DFT (r2SCAN) run on Ta-site Ge in amorphous Ta2N, site average (remark: not checked against measurements; a learned potential made the glass; only 1 site gave a value; sites were chosen for an easy hop of the host's atom) finished: Em into a neighbouring V_Ta = 0.15 eV